DFT results

crystal & case & theory & remark & result \\
\hline
tetragonal (P42/nmc) ZrO2 with La on 3.12% of the cation sites, Sc on 3.12% of the cation sites and compensating vacancies on 1.56% of the O sites & stress-free, one quasi-random Zr30LaScO63 cell & r2SCAN+rVV10 & - & mean Bader charge of La 2.15 e; mean Bader charge of Zr 2.69 e; mean Bader charge of Sc 2.12 e; mean Bader charge of O -1.35 e \\
t-phase ZrO$_2$ (P42/nmc) with 12.5% La (cation-site basis) and 3.12% compensating O vacancies (O-site basis) & coherent with the (001) plane of the polar phase at 0% biaxial strain, in its own most stable orientation, one SQS supercell (Zr$_{28}$La$_4$O$_{62}$) & r2SCAN+rVV10 & - & mean Bader charge of La 2.15 e \\
La,H-codoped polar orthorhombic HfO$_2$ (Pca2₁) with La on 3.12% of cation sites and H on 1.56% of anion sites & cell and ions relaxed to zero stress, single Hf$_{31}$LaO$_{63}$H SQS cell & r2SCAN+rVV10 & - & mean Bader charge of La 2.12 e; mean Bader charge of Hf 2.73 e; mean Bader charge of O -1.37 e; mean Bader charge of H -0.63 e \\
La,Cl-codoped polar orthorhombic ZrO$_2$ (Pca2₁) with La on 3.12% of cation sites and Cl on 1.56% of anion sites & cell and ions relaxed to zero stress, single Zr$_{31}$LaO$_{63}$Cl SQS cell & r2SCAN+rVV10 & - & mean Bader charge of La 2.15 e \\
tetragonal (P42/nmc) HfO2 with La on 6.25% of the cation sites and compensating vacancies on 1.56% of the O sites & clamped to the polar phase's (001) plane at 0% biaxial strain, in its own lowest orientation, one quasi-random Hf30La2O63 cell & r2SCAN+rVV10 & the tetragonal cell is distorted, and is tetragonal only on average & mean Bader charge of La 2.16 e; mean Bader charge of Hf 2.73 e; mean Bader charge of O -1.37 e \\